{"formula": "the gas-phase dissociative ionization e⁻ + SnFCl2 → SnCl2⁺ + F + 2 e⁻", "xc": "CCSD(T)//ωB97X-D3(BJ)", "remark": "not checked against measurements", "thermochemical threshold energy at 0 K [eV]": 12.87}
{"formula": "wurtzite ZnO with Mg on 33.3% of the cation sites", "case": "(0001) film at +3% biaxial strain, one quasi-random Zn32Mg16O48 cell, uniform polarization reversal through the layered hexagonal structure", "xc": "PBEsol", "remark": "not checked against measurements", "switching barrier [meV per formula unit]": 64.0, "energy of the reversed state relative to the start, with the dopants left in place [meV per formula unit]": -0.1}
{"formula": "gaseous WO(SiH3O)(SiH3)Cl2", "xc": "ωB97X-D3(BJ)", "dipole moment [D]": 3.29}
{"formula": "gaseous WF5(SH)", "case": "name: pentafluoro(sulfanyl)tungsten", "xc": "ωB97M-V//ωB97X-D3(BJ)", "change in the cation's energy on relaxing from the neutral's geometry [eV]": -0.98, "change in the anion's energy on relaxing from the neutral's geometry [eV]": -0.47}